intermetallic Sc$_4$Pt$_2$AuAg (space group R$\bar{3}$m)
functional: HSE06
calculated band gap: 0.0 eV

intermetallic Co$_2$NiCu$_2$ (space group I4mm)
functional: HSE06
calculated band gap: 0.0 eV

RhNi3 (space group I4/mmm), (100) surface, 7.1 Å film
functional: HSEsol
calculated band gap: 0.0 eV

ordered Ba$_{0.5}$Sr$_{0.5}$CaSn (space group Pmn2$_1$)
functional: HSE06
calculated band gap: 0.7 eV

intermetallic ZrTiPd (space group P4/mmm)
functional: OFR2
calculated band gap: 0.0 eV

ordered Cd$_{0.2}$Zn$_{0.8}$Te (space group I$\bar{4}$)
functional: r2SCAN
calculated band gap: 1.6 eV

CaBe2Ge2-type SrPd$_2$Sb$_2$ (100), 9.3 Å thick
functional: MS-B86bl
calculated band gap: 0.0 eV
experiment: bulk SrPd2Sb2 (CaBe2Ge2 type, P4/nmm): band gap = 0 eV (a metal, no gap)

intermetallic TaPtAl (110) (space group F$\bar{4}$3m), 14.9 Å thick
functional: r2SCAN
calculated band gap: 0.0 eV

vanadium oxide (VO) (space group P4/nmm)
functional: mBEEF
calculated band gap: 0.0 eV

rubidium lithium tin fluoride (RbLiSnF$_6$) (space group P312), (11$\bar{2}$0) surface, 8.1 Å thick
functional: SOGGA
calculated band gap: 2.4 eV